First-principles data

Al3CoTa2 (P6_3/mmc) by r2SCAN meta-GGA → incompressibility 187 GPa
Ga3Cs2 (I4/mmm) by PET-MAD-S 1.6 (machine-learned potential) → incompressibility 23 GPa
SnPd2Ti2 (R-3m) by DFT (PBEsol) → incompressibility 150 GPa
PtRu2Sc3 (P4/mmm) by DFT (PBEsol) → incompressibility 157 GPa